Within r²SCAN, ZrTaN2 in P63/mmc (element: Zr) is found to have an avg. screening shift (Zr 3d5/2) of -0.09 eV.